Formula	Symmetry	Case	Functional	Remark	Result	measured
LuNiGa	Pnma	-	r2SCAN	-	heat of formation -0.67 eV/atom	-
Cu$_2$MoO$_4$(SeO$_3$)	P2$_1$/c	-	r2SCAN+U+rVV10	-	highest magnetic moment on any atom 0.73 μB; magnetization 0.00 T; energetic preference for ferromagnetism over the lowest-lying alternative ordering -7 meV per magnetic atom	-
CuIn$_3$Se$_5$	P1	-	HSE06	-	theoretical smallest direct band-gap energy E$_g$,dir 1.19 eV; theoretical electronic band gap E$_g$ with SOC included 1.12 eV	CuIn3Se5 (phase not stated): band gap 1.18 eV (ordered vacancy compound)
NbCuGa	Amm2	-	r2SCAN	-	net spin moment 0.00 μB/atom	-
Sc2AlSi2	P4/mbm	-	r2SCAN+rVV10	-	heat of formation -0.76 eV/atom	-
Ag2HgSe2	P21/c	-	r2SCAN	-	net spin moment 0.00 μB/atom	-
Co$_3$Ru$_4$	R$\bar{3}$m	-	r2SCAN	-	heat of formation 0.33 eV/atom	-
Ca$_3$Tl$_2$Ge$_3$	Pnma	(114) surface plane	r2SCAN	-	surface energy per unit area 0.67 J/m²	-
Ag$_2$HgGeTeS$_3$	Cm	-	r2SCAN+rVV10	-	volume per atom 24.4 Å^3/atom	-
CaZrGeO5	P-1	-	HSEsol	-	theoretical smallest direct band-gap energy E$_g$,dir 5.70 eV; calculated density 4.53 g/cm^3; formation energy ΔE$_{cp}$ relative to the most competing phases 18 meV per atom	-
Co$_3$O$_4$	Fd$\bar{3}$m	-	r2SCAN	-	calculated density 6.13 g/cm^3; formation energy ΔE$_{cp}$ relative to the most competing phases -99 meV per atom; cohesive energy of the solid 4.98 eV/atom	density 6.07 g/cm³ (spinel), cohesive energy 3162 kJ/mol (298 K)
Tl2Mn3F8	Cmmm	(110) surface	r2SCAN+U	may be polar	surface energy per unit area 0.50 J/m²	-
Pt2Mo-type MoNi$_2$	-	(001) surface plane, spin-unpolarized	r2SCAN	-	surface energy per unit area 2.86 J/m²	-
ZrNbC$_2$	R$\bar{3}$m	(10$\bar{1}$4) surface plane	r2SCAN	on (10−14), N next to Zr, H to C and Zr	activation barrier E$_a$ for NH$_3$(ads) dissociation calculated with the r2SCAN functional 0.95 eV; r²SCAN barrier height E$_b$ for dissociative chemisorption of gaseous NH$_3$ 0.11 eV; energy of the NH$_3$ dissociation transition state with the r2SCAN functional 0.111 eV	-
Sc$_5$O$_2$	C2/m	-	LDA	-	bulk modulus B$_0$ 103 GPa	-
Co$_{21}$Ge$_2$B$_6$	Fm$\bar{3}$m	-	r2SCAN	-	volume per atom 9.7 Å^3/atom	-
Ni$_3$P$_2$	C2/m	-	r2SCAN	-	calculated density 6.76 g/cm^3; formation energy ΔE$_{cp}$ relative to the most competing phases 73 meV per atom; cohesive energy of the solid 4.59 eV/atom; N(E$_F$) 0.44 per eV per atom	-
YPt$_3$Ge	P4mm	-	r2SCAN+rVV10	-	volume per atom 18.4 Å^3/atom	-
Ba$_5$Cu$_{40}$P$_{20}$Cl	I4/m	spin-unpolarized	r2SCAN	-	heat of formation -0.32 eV/atom	-
Cu13Si2	P-1	(113) surface	r2SCAN	-	surface energy per unit area 1.37 J/m²	-
TlIn$_2$GaTe$_4$	I222	neutral vacant gallium site	r2SCAN+rVV10	-	change in total supercell magnetisation on introducing a vacancy 1 μB	-
RbGdCdSe$_3$	Cmcm	(010) surface plane	r2SCAN+rVV10	-	ionization energy 3.41 eV	-
LaBiOS$_2$	P4/nmm	-	r2SCAN+rVV10	-	heat of formation -1.98 eV/atom	-
Th$_2$Cu	I4/mcm	-	PBEsol	-	calculated density 12.00 g/cm^3; formation energy ΔE$_{cp}$ relative to the most competing phases 9 meV per atom; N(E$_F$) 1.16 per eV per atom	-
ZrFeCo	Imma	(001) surface plane	r2SCAN	-	surface energy per unit area 2.38 J/m²	-
Hf$_2$CuGe$_4$	Cmcm	(131) surface plane	r2SCAN	-	surface energy per unit area 1.50 J/m²	-
MnFe$_5$Al$_6$	Cmmm	(100) surface plane	r2SCAN	-	work function φ 4.55 eV	-
MgCd2O3	Cmc21	-	HSE06	-	electron Fermi-surface complexity factor calculated with the HSE06 hybrid functional 1; minimum eigenvalue of the electron effective mass tensor at the HSE06 level 0.28 m_0; maximum eigenvalue of the electron effective mass tensor at the HSE06 level 0.29 m_0; assured electron Fermi-surface complexity factor N$_v$*K* at the HSE06 level 1; assured electron DOS mass m$_{de}$ calculated with the HSE06 hybrid functional 0.27 m_0; min[E$_{CB2}$(k) − E$_{CB1}$(k)] for k near the CBM (HSE06, up to 5 eV) 4.24 eV	-
WMnP$_2$	P6$_3$/mmc	-	r2SCAN	-	theoretical electronic band gap 0.00 eV	-
Ca$_3$FeAlZr$_2$SiO$_{12}$	I$\bar{4}$2d	element: Fe	PBEsol+U+V	-	mean U_LR 5.97 eV; average metal–ligand intersite Hubbard V from linear response 1.38 eV; PBEsol+U+V d-orbital weight at the VBM 11 %	-
LaNi$_2$PtB	Imma	-	r2SCAN	-	volume per atom 15.7 Å^3/atom	-
MgZrIn	Amm2	(100) surface plane	r2SCAN	-	surface energy per unit area 1.36 J/m²	-